Within DFT (r2SCAN), KLaP2S6 in P21/c, #14 is found to have a phonon cut-off frequency ν_max of 644 cm-1, a highest zone-centre LO frequency of 644 cm-1, a first moment of the normalized phonon density of states of 245 cm-1, a T_D derived from the average phonon frequency of 470 K, a width of the largest phonon bandgap of 99 cm-1 and a phonon zero-point energy E_ZP of 45.5 meV atom⁻¹.
CuMnTeS in R3m, #160 was studied in DFT (r2SCAN), where its phonon cut-off frequency ν_max equals 315 cm-1, its first moment of the normalized phonon density of states equals 161 cm-1, its T_D derived from the average phonon frequency equals 309 K, its width of the largest phonon bandgap equals 75 cm-1, its phonon zero-point energy E_ZP equals 29.9 meV atom⁻¹ and its specific isochoric heat capacity c_v at T = 298 K equals 0.337 J g⁻¹ K⁻¹.
Within r²SCAN+U, NiPtGeO6 in P-31c, #163 (remark: may be too low, without LO-TO splitting) is found to have a phonon cut-off frequency ν_max of 683 cm-1.
Within DFT (r2SCAN), CuSnF6 in P-1, #2 is found to have a phonon cut-off frequency ν_max of 652 cm-1, a highest zone-centre LO frequency of 652 cm-1, a first moment of the normalized phonon density of states of 280 cm-1, a T_D derived from the average phonon frequency of 538 K, a width of the largest phonon bandgap of 19 cm-1 and a phonon zero-point energy E_ZP of 52.2 meV atom⁻¹.
Within r²SCAN+rVV10, BaCaTe2 in R-3m is found to have a phonon cut-off frequency ν_max of 207 cm-1, a highest zone-centre LO frequency of 207 cm-1, a first moment of the normalized phonon density of states of 102 cm-1, a T_D derived from the average phonon frequency of 196 K, a width of the largest phonon bandgap of 0 cm-1 and a phonon zero-point energy E_ZP of 19.0 meV atom⁻¹.
NdZnSbO in P4/nmm, #129 was studied in DFT (r2SCAN), where its phonon cut-off frequency ν_max equals 515 cm-1, its highest zone-centre LO frequency equals 506 cm-1, its first moment of the normalized phonon density of states equals 184 cm-1, its T_D derived from the average phonon frequency equals 352 K, its width of the largest phonon bandgap equals 87 cm-1 and its phonon zero-point energy E_ZP equals 34.2 meV atom⁻¹.
Within r²SCAN+U, rhombohedral La2CoMnO6 is found to have a phonon cut-off frequency ν_max of 669 cm-1, a first moment of the normalized phonon density of states of 317 cm-1, a T_D derived from the average phonon frequency of 607 K, a width of the largest phonon bandgap of 15 cm-1, a phonon zero-point energy E_ZP of 58.9 meV atom⁻¹ and a specific isochoric heat capacity c_v at T = 298 K of 0.411 J g⁻¹ K⁻¹.
Within DFT (r2SCAN), Ca7CuPt2O12 in C2, #5 is found to have a phonon cut-off frequency ν_max of 657 cm-1, a highest zone-centre LO frequency of 657 cm-1, a first moment of the normalized phonon density of states of 316 cm-1, a T_D derived from the average phonon frequency of 606 K, a width of the largest phonon bandgap of 29 cm-1 and a phonon zero-point energy E_ZP of 58.7 meV atom⁻¹.
Mg3In in P63/mmc was studied in DFT (r2SCAN), where its phonon cut-off frequency ν_max equals 258 cm-1, its first moment of the normalized phonon density of states equals 156 cm-1, its T_D derived from the average phonon frequency equals 299 K, its width of the largest phonon bandgap equals 0 cm-1, its phonon zero-point energy E_ZP equals 29.0 meV atom⁻¹ and its specific isochoric heat capacity c_v at T = 298 K equals 0.504 J g⁻¹ K⁻¹.
Within DFT (r2SCAN), SrCaMgSi2O7 in P21, #4 is found to have a phonon cut-off frequency ν_max of 1086 cm-1, a highest zone-centre LO frequency of 1086 cm-1, a first moment of the normalized phonon density of states of 437 cm-1, a T_D derived from the average phonon frequency of 838 K, a width of the largest phonon bandgap of 174 cm-1 and a phonon zero-point energy E_ZP of 81.2 meV atom⁻¹.
SrZnSb in C2/m, #12 was studied in r²SCAN+rVV10, where its phonon cut-off frequency ν_max equals 192 cm-1, its first moment of the normalized phonon density of states equals 112 cm-1, its T_D derived from the average phonon frequency equals 216 K, its width of the largest phonon bandgap equals 7 cm-1, its phonon zero-point energy E_ZP equals 20.9 meV atom⁻¹ and its specific isochoric heat capacity c_v at T = 298 K equals 0.265 J g⁻¹ K⁻¹.
Sr2Bi2O7 in Imma, #74 was studied in DFT (r2SCAN), where its phonon cut-off frequency ν_max equals 688 cm-1, its first moment of the normalized phonon density of states equals 293 cm-1, its T_D derived from the average phonon frequency equals 563 K, its width of the largest phonon bandgap equals 49 cm-1, its phonon zero-point energy E_ZP equals 54.6 meV atom⁻¹ and its specific isochoric heat capacity c_v at T = 298 K equals 0.320 J g⁻¹ K⁻¹.